Calculated properties

HSE06-D3(BJ)//r2SCAN+rVV10 with a ωB97M-V cluster correction run on Si(100)-(2×1), with one H on each dimer atom, reaction Si-H* + TaCl5 → Si-Cl* + TaHCl4 (ligand's swap with surface hydrogen), 1.18 nm² cell (remark: not checked against measurements) finished: energy barrier relative to the adsorbed reactants = 1.07 eV, ΔETS (vs. separated reactants) = 0.13 eV, ΔE‡_rev (adsorbed products → TS) = 0.54 eV, effective activation barrier E_eff (maximum height of any state above any preceding state, desorption included) = 1.12 eV
RPBE//r2SCAN+rVV10 run on fluorinated wurtzite ZnO (10-10) surface with an F coverage of 11.9 nm⁻², ligand transfer F* + CF3COOH → CF3COO* + HF, which hands CF3COO to a top Zn atom (originally bonded to 4 F and 1 O), 1.34 nm² cell (remark: r2SCAN+rVV10 missed its lab check on barriers; a lower path may exist; the barrier may be largely the molecule's release from another site; the saddle may be that of another motion; the surface is metastable, as it has a lower form) finished: activation barrier relative to the adsorbed state = 0.67 eV, ΔETS (relative to the separated reactants) = 0.72 eV, barrier for the reverse step, starting from the adsorbed products = 0.58 eV
ωB97M-V//r2SCAN+rVV10 with a CCSD(T) cluster correction run on amorphous SiO2 with a surface OH concentration of 4.1 × 10¹⁴ cm⁻², etch step (*O)2Si(OH)2 + HF(g) → (*O)2SiF(OH) + H2O(g) (HF replacing OH), at a site where one Si atom starts bonded to O at 1.60, O at 1.63, O at 1.64, O at 1.64 Å, 1.45 nm² cell (remark: r2SCAN+rVV10 missed its lab check on barriers; one patch of a glass that a learned potential made; one site of one small amorphous model; the surface is metastable, as it has a lower form) finished: activation barrier relative to the adsorbed state = 1.17 eV
RPBE//r2SCAN+rVV10 run on otherwise H-passivated GaN(0001) slab with the 2×2 N-adatom structure, reaction OH* + H* → H2O(g) (recombinative desorption) at an adatom and the nearest rest atom (N-H and Ga-OH), 1.05 nm² cell (remark: r2SCAN+rVV10 missed its lab check on barriers; the saddle may be that of another motion) finished: barrier height = 2.44 eV
r2SCAN+rVV10 run on clean NiO(100) slab, etch step *OH + *OH → *O + H2O(g) (H2O forming from OH and a neighbouring OH; once the site has reacted with 2 HBr), 1.38 nm² cell (remark: not checked against measurements; no Hubbard U; the initial surface may have a lower form) finished: activation energy barrier = 1.62 eV, barrier for the reverse step, starting from the adsorbed products = 0.35 eV
ωB97M-V//r2SCAN+rVV10 run on fluorinated α-Al2O3(0001), with 15.3 F per nm², ligand transfer F* + AlH(CH3)2 → H* + AlF(CH3)2, which hands H to a top Al atom (originally bonded to 3 O and 3 F), 1.37 nm² cell (remark: r2SCAN+rVV10 missed its lab check on barriers; a lower path may exist) finished: activation barrier relative to the adsorbed state = 1.67 eV, ΔETS (relative to the separated reactants) = 1.26 eV, energy barrier of the back reaction from an intermediate = 1.51 eV, max_(i<j) (Ej − Ei) along the reaction path, including desorption = 1.67 eV
rev-vdW-DF2 on r2SCAN+rVV10 geometries run on amorphous LaAlO3, reaction Al-O + H2O → Al-OH + H-O of one molecule with one Al-O bond, at one 1.73 Å bond picked as typical, with the attacked Al bonded to 4 O, and the leaving O to 2 Al and 2 La at angles of 84°, 118° and 131° to the bond (remark: barely checked against measurements; a learned potential made the glass; other bonds change too; probably about 0.2 eV too low, to judge by coupled cluster on molecules; the search is unsure in glasses with a metal; includes the molecule's move from another atom, where it may react more easily; the attacked bond doesn't fully break) finished: activation energy Ea from the lowest-energy pre-reaction state at the bond = 1.42 eV
HSE06-D3(BJ)//r2SCAN+rVV10 run on pristine monoclinic HfO2(-111), ligand transfer O* + BBr3 → O-BBr2* + Br*, which hands Br to a top Hf atom (originally bonded to 6 O), 1.31 nm² cell (remark: not checked against measurements; a higher saddle may lie on the way) finished: activation barrier relative to the adsorbed state = 0.31 eV
HSE06-D3(BJ)//r2SCAN+rVV10 run on bare amorphous InGaZnO4, etch step COF2(g) → COF (on 1 Ga and 1 O) + F (on 2 Zn), with the surface's O-Ga and In-O formed (COF2 breaking its C-F bond), 1.16 nm² cell (remark: not checked against measurements; a higher saddle may lie on the way; one patch of a glass that a learned potential made; the path starts from an adduct; the saddle covers only a later part of the step) finished: activation barrier relative to the adsorbed reactants = 0.31 eV, ΔETS vs. isolated reactants = -0.96 eV, ΔE‡_overall (maximum of Ej − Ei with state j after state i) = 0.31 eV
HSE06-D3(BJ)//r2SCAN+rVV10 run on adsorbate-free AlAs(110), reaction As(CH3)3(g) → As(CH3)2* + CH3* (dissociative adsorption; As(CH3)2 goes to the As atom and CH3 to the Al atom) at two bonded surface atoms (bare Al and bare As), 1.36 nm² cell (remark: r2SCAN+rVV10 missed its lab check on barriers) finished: energy barrier relative to the adsorbed reactants = 2.22 eV, ΔETS (vs. separated reactants) = 0.62 eV, Ea (reverse) = 2.03 eV
HSE06-D3(BJ)//r2SCAN+rVV10 run on otherwise unpassivated GaSb(110) surface, reaction Cl* + H* → HCl(g) (recombinative desorption) at two bonded surface atoms (Ga-Cl and Sb-H), 1.58 nm² cell (remark: r2SCAN+rVV10 missed its lab check on barriers) finished: barrier height = 1.37 eV, ΔE‡_rev (adsorbed products) = 0.52 eV
RPBE//r2SCAN+rVV10 run on ScF3(100) (6-fold coordinated site), ligand transfer F* + BCl3 → Cl* + BFCl2, which hands Cl to a top Sc atom (originally bonded to 6 F), 1.62 nm² cell (remark: r2SCAN+rVV10 missed its lab check on barriers) finished: activation barrier relative to the adsorbed state = 0.26 eV, ΔETS (relative to the separated reactants) = 0.29 eV, barrier for the reverse step, starting from the adsorbed products = 0.79 eV, max_(i<j) (Ej − Ei) along the reaction path, including desorption = 0.29 eV
r2SCAN+rVV10 run on ZrSiO4 with an amorphous structure, reaction Si-O + H2 → Si-H + H-O of one molecule with one Si-O bond, mean over 3 typical bonds (remark: barely checked against measurements; a learned potential made the glass; probably about 0.2 eV too low, to judge by coupled cluster on molecules; the search is unsure in glasses with a metal; at some sites the attacked bond doesn't fully break; at some sites it includes the molecule's move from another atom, where it may react more easily) finished: activation energy Ea from the lowest-energy pre-reaction state at the bond = 2.35 eV
RPBE//r2SCAN+rVV10 run on hydroxylated rutile SnO2(110), with 4.7 terminal OH and 4.7 bridging OH per nm², reaction O-GaEt2* + H2O → O-GaEt(OH)* + C2H6 (co-reactant's ligand exchange; following O-H* + GaEt3 → O-GaEt2* + C2H6; the grafted Ga is bonded to one O and one OH of the surface), 1.29 nm² cell (remark: r2SCAN+rVV10 missed its lab check on barriers; sensitive to the slab's thickness) finished: activation barrier relative to the adsorbed state = 1.39 eV, energy of the transition state above the separated reactants = 1.08 eV, reverse barrier height with respect to an intermediate = 2.27 eV
RPBE//r2SCAN+rVV10 run on clean silicon (001) 2×1 surface under an equibiaxial in-plane strain of −3.0%, reaction Bi (adatom) + Si (top layer) → Bi (top layer) + Si (adatom) (an adatom's exchange into the top layer), 2.22 nm² cell (remark: not checked against measurements) finished: barrier height = 1.32 eV, energy barrier of the reverse step = 1.15 eV
r2SCAN+rVV10 run on F/NH-terminated β-Si3N4(0001) (6.0 F/nm², 6.0 NH/nm²), etch step (*N)2SiF2 + COF2(g) → (*N)SiF3 + *N(COF) (COF2 breaking the Si-N back bond; once the site has reacted with 1 HF; the site also has a dative bond to *NH2), 1.50 nm² cell (remark: this method missed its lab check on barriers) finished: activation barrier relative to the adsorbed reactants = 1.32 eV, ΔETS vs. isolated reactants = 1.01 eV, Ea (reverse) = 0.92 eV, ΔE‡_overall (maximum of Ej − Ei with state j after state i) = 1.32 eV